MoZr2Ge6 [C222, no. 21] by r2SCAN → density of states within about 0.4 eV of the Fermi level 0.299 states/eV per atom
In3MgSr [I-4m2, no. 119] by vdW-DF-C09 → density of states within about 0.4 eV of the Fermi level 0.285 states/eV per atom
Ti7HfN4 [Imm2, no. 44], neutral point defect V_N (site 3 of 3), cell size N_atoms = 36 by r2SCAN → density of states within about 0.4 eV of the Fermi level 0.519 states/eV per atom
CoFe5Ge6 [P2/m, no. 10], neutral point defect V_Ge (next to 2 Co and 4 Fe), cell size N_atoms = 24 by HISS → density of states within about 0.4 eV of the Fermi level 0.278 states/eV per atom, spin polarisation near the Fermi level 8.06 %, net spin moment of the cell 29.92 μB, largest spin moment on one atom 2.962 μB
Sn2InNi3 [P6/mmm, no. 191] by optB86b-vdW → density of states within about 0.4 eV of the Fermi level 0.439 states/eV per atom
Pd2Ca3 [R-3, no. 148], neutral point defect B_i, cell size N_atoms = 30 by HSE06 → density of states within about 0.4 eV of the Fermi level 0.371 states/eV per atom
Ta6GeSe11 [P3, no. 143], distant dopant pair by SG4 → density of states within about 0.4 eV of the Fermi level 0.646 states/eV per atom
Ru4Co5Ir3 [C2] by HSE06 → density of states within about 0.4 eV of the Fermi level 0.719 states/eV per atom
SrCaGaSi [Amm2], Ta substituting for Ca, 1 in 7 by LDA → density of states within about 0.4 eV of the Fermi level 0.524 states/eV per atom
A15 AuNb3 by r²SCAN+SOC → density of states within about 0.4 eV of the Fermi level 1.140 states/eV per atom
Ru3PtAl4 [Pmmm], Cd substituting for Al (next to 6 Al and 8 Ru), 1 in 16 by PBEsol → density of states within about 0.4 eV of the Fermi level 0.580 states/eV per atom
Ga6Ni5 [C2/m, no. 12], neutral point defect V_Ni (site 2 of 3), cell size N_atoms = 33 by r²SCAN+rVV10 → density of states within about 0.4 eV of the Fermi level 0.397 states/eV per atom
Pt5Rh3 [C2, no. 5], neutral point defect Rh_Pt (next to 4 Pt and 8 Rh), cell size N_atoms = 32 by r2SCAN → density of states within about 0.4 eV of the Fermi level 1.524 states/eV per atom
YRh4Ge2 [P42/mnm], Ru substituting for Rh, 1 in 16 by HSE12 → density of states within about 0.4 eV of the Fermi level 0.362 states/eV per atom
MnVZr2Ge2 [P-4m2, no. 115], point defect Fe_Mn, 1 in every 4 substituted by r²SCAN+rVV10 (remark: doubtful) → density of states within about 0.4 eV of the Fermi level 0.526 states/eV per atom, spin polarisation near the Fermi level -1.82 %, net spin moment of the cell 4.955 μB, largest spin moment on one atom 3.334 μB
PdTiTe4 [P-3m1, no. 164], point defect Pt_Pd, 1 in every 4 substituted by HSE06 → density of states within about 0.4 eV of the Fermi level 0.390 states/eV per atom
In4AgAu [P4/mmm, no. 123] by vdW-DF3-opt2 → density of states within about 0.4 eV of the Fermi level 0.347 states/eV per atom
Cu3Ag3Al2 [Pmm2] by HSEsol → density of states within about 0.4 eV of the Fermi level 0.245 states/eV per atom
Zn6BaSi2 [P4/mmm, no. 123], point defect Ag_Zn (12-fold site), 1 in every 24 substituted by optPBE-vdW (remark: doubtful) → density of states within about 0.4 eV of the Fermi level 0.258 states/eV per atom
Pd5CuGa6 [C2/m] by r2SCAN → density of states within about 0.4 eV of the Fermi level 0.287 states/eV per atom
CrTiHf2N4 [I-4m2, no. 119], point defect W_Cr, 1 in every 4 substituted by PBEsol → density of states within about 0.4 eV of the Fermi level 0.426 states/eV per atom, spin polarisation near the Fermi level 10.65 %, largest spin moment on one atom 2.354 μB
Zn4PtRhLa2 [Amm2, no. 38], neutral point defect V_La (17-fold site), cell size N_atoms = 32 by HSE06 → density of states within about 0.4 eV of the Fermi level 0.417 states/eV per atom
Co5Rh4 [I4/mmm, no. 139] by MS1 → density of states within about 0.4 eV of the Fermi level 1.017 states/eV per atom, spin polarisation near the Fermi level -17.18 %, largest spin moment on one atom 1.985 μB
Ta6W5Ru [Immm] by N12 → density of states within about 0.4 eV of the Fermi level 0.586 states/eV per atom